tetragonal ordered In0.5Ga0.5N (#115) by PET-MAD-S 1.6 (machine-learned potential) -> ΔE vs. R3m order -31.96 meV atom⁻¹
In2PAs (F-43m) by HSE06 hybrid DFT (remark: doubtful: it includes the strain energy of another functional's geometry) -> ΔE vs. R3m order -0.014 meV atom⁻¹